FrGdS3Zn (space group Cmcm, no. 63) was studied in r²SCAN+rVV10, where its electron density of states mass equals 2.1 m_e, its effective density of conduction states at 300 K equals 7.9e+19 per cm³, its distance to the next conduction band of its spin equals 0.02 eV, its hole mass equals 1.2 m_e, its hole density of states mass equals 2.1 m_e and its effective density of valence states at 300 K equals 7.6e+19 per cm³. Co2CuY3 (space group P4/mmm, no. 123) was studied in DFT (r2SCAN), where its bulk modulus equals 74 GPa.